* Nb4SmS8 (#194), (0001) face: r2SCAN meta-GGA workfunction 2.68 eV
* Li2Be8C3N2 (R-3m): r2SCAN meta-GGA shear modulus μ 180 GPa, Young modulus 395 GPa